Simulation summary

polar orthorhombic (Pca21) Hf0.5Zr0.5O2 with Tb on 12.5% of the cation sites and compensating vacancies on 3.12% of the O sites, stress-free, one quasi-random Hf14Zr14Tb4O62 cell
functional: r2SCAN+rVV10
effective CN of Tb: 6.8
average first-shell bond length of Tb: 2.308 Å
effective CN of Hf: 6.5
average first-shell bond length of Hf: 2.122 Å
effective CN of Zr: 6.6
average first-shell bond length of Zr: 2.143 Å